First-principles data

Crystal	Symmetry	System	Method	Remark	Result
ZrSeTe	-	Bi substituting for Se in a sheet, 1 in 12	DFT (LDA)	doubtful	workfunction 5.4 eV
Ca$_2$Ir$_3$Si	R-3m, No. 166	Ir$_{\mathrm{Si}}^{0}$, 24-site supercell, all Δμ = 0 relative to the elemental phases	DFT (r2SCAN)	-	formation energy 1.1 eV